Relaxed structures from a DFT study of Hf on Al's site next to Si on Al's site in AlN (P63mc)

They can include metastable forms, forms that only their symmetry keeps from distorting, and reference structures, such as a clean host or a free molecule. Many lattices were held, and may come from another functional. Learned potentials proposed many of the starting structures, and made any amorphous part.

A supercell with the defect (78 Al, 1 Hf, 80 N and 1 Si atoms), relaxed in r2SCAN:
160
Lattice="-12.4285 0 0 6.2142 -5.3817 9.9579 -1.5536 13.4542 0" pbc="T T T"
Al -12.434 1.825 0
Al -10.867 4.471 0.001
Al -7.765 4.513 0.001
Al -4.66 4.497 0.001
Al -1.561 4.487 0
Al -9.354 7.207 0.008
Al -6.218 7.189 0.005
Al -3.097 7.188 0.005
Al -7.816 9.87 0.001
Al -4.645 9.865 -0.001
Al -1.416 9.892 0.038
Al -6.208 12.561 0.006
Si -11.184 10.035 0.095
N -7.783 -0.912 1.885
N -4.663 -0.896 1.904
N -1.553 -0.9 1.9
N -9.321 1.795 1.899
N -6.218 1.784 1.894
N -3.106 1.79 1.896
N -0.004 1.799 1.904
N -10.877 4.474 1.901
N -7.765 4.484 1.902
N -4.661 4.481 1.902
N -1.554 4.481 1.897
N -9.319 7.156 1.911
N -6.214 7.175 1.907
N -3.109 7.165 1.908
N 0.002 7.168 1.895
N -10.856 9.828 1.891
N -1.565 9.848 1.948
N -7.765 9.866 1.904
N -4.664 9.867 1.903
N -10.891 -0.875 2.027
Al -10.88 0.937 2.528
Al -7.775 0.889 2.484
Al -4.659 0.896 2.489
Al -1.555 0.897 2.496
Al -9.32 3.59 2.49
Al -6.216 3.579 2.479
Al -3.104 3.583 2.484
Al -0.005 3.592 2.499
Al -10.875 6.267 2.49
Al -7.762 6.274 2.493
Al -4.663 6.275 2.49
Al -1.552 6.271 2.486
Al -9.3 8.946 2.477
Al -6.213 8.97 2.489
Al -3.118 8.96 2.488
Al -0.01 8.954 2.509
Al -10.875 11.635 2.52
Al -1.58 11.636 2.542
Al -7.769 11.656 2.489
Al -4.665 11.657 2.493
N -9.318 -1.806 4.404
N -6.216 -1.792 4.386
N -3.106 -1.791 4.39
N -0.011 -1.794 4.424
N -7.777 0.888 4.381
N -4.654 0.894 4.386
N -1.555 0.9 4.397
N 1.552 0.913 4.417
N -9.323 3.585 4.386
N -6.217 3.573 4.372
N -3.101 3.582 4.376
N -0.004 3.59 4.401
N -7.763 6.277 4.402
N -4.661 6.278 4.396
N -1.545 6.27 4.382
N 1.55 6.269 4.385
N -9.322 8.97 4.378
N -6.214 8.967 4.398
N -3.11 8.972 4.386
N 0.005 8.965 4.399
Al -4.659 4.467 4.945
Al -3.091 7.181 4.95
Al -7.767 -0.9 4.985
Al -4.66 -0.898 4.978
Al -1.561 -0.889 4.996
Al 1.552 -0.892 4.981
Al -9.317 1.799 4.993
Al -6.216 1.777 4.962
Al -3.109 1.799 4.991
Al -0.006 1.8 4.998
Al -7.766 4.47 4.964
Al -1.561 4.48 4.992
Al 1.555 4.479 4.99
Al -9.332 7.178 4.958
Al -6.212 7.176 4.989
Al 0.002 7.167 4.98
Al -7.772 9.867 4.972
Al -4.656 9.869 4.975
Al -1.556 9.861 4.986
Al 1.558 9.857 4.992
N -6.216 1.763 6.85
N -4.665 4.465 6.824
N -9.344 7.186 6.845
N -3.069 7.193 6.831
N -6.221 -3.586 6.868
N -3.094 -3.58 6.868
N 0.006 -3.582 6.884
N 3.107 -3.587 6.885
N -7.771 -0.901 6.879
N -4.659 -0.905 6.876
N -1.555 -0.883 6.891
N 1.555 -0.89 6.882
N -3.115 1.806 6.894
N -0.004 1.8 6.892
N 3.111 1.797 6.889
N -7.758 4.461 6.855
N -1.572 4.48 6.898
N 1.559 4.48 6.893
N -6.206 7.169 6.93
N 0.003 7.176 6.873
Al -6.198 3.554 7.417
Al -7.817 6.257 7.392
Al -4.591 6.252 7.361
Al -6.216 -1.792 7.469
Al -3.102 -1.788 7.473
Al 0.001 -1.784 7.469
Al 3.104 -1.792 7.47
Al -7.768 0.892 7.47
Al -4.661 0.888 7.47
Al -1.561 0.913 7.483
Al 1.554 0.905 7.475
Al -3.145 3.601 7.523
Al -0.007 3.592 7.484
Al 3.122 3.588 7.5
Al -1.543 6.279 7.466
Al 1.548 6.278 7.468
Al -6.208 9.006 7.455
Al -3.1 8.971 7.457
Al 0.001 8.968 7.469
Al 3.107 8.969 7.465
N -4.409 6.187 9.218
N -4.647 -4.361 9.335
N -6.141 3.476 9.3
N 4.468 6.241 9.258
N -1.547 -4.482 9.363
N 1.555 -4.48 9.369
N 4.659 -4.474 9.368
N -6.224 -1.776 9.366
N -3.085 -1.773 9.37
N 0 -1.779 9.371
N 3.101 -1.788 9.369
N -4.648 0.864 9.368
N -1.565 0.929 9.38
N 1.554 0.91 9.376
N 4.659 0.89 9.369
N -3.232 3.643 9.433
N -0.015 3.598 9.381
N 3.153 3.598 9.397
N -1.507 6.279 9.363
N 1.525 6.279 9.365
Hf -6.211 7.006 9.92
Al -3.02 7.18 9.941
Al -3.088 -3.554 9.956
Al 0.005 -3.576 9.953
Al 3.103 -3.578 9.956
Al -6.195 1.737 9.952
Al 3.037 7.188 9.956
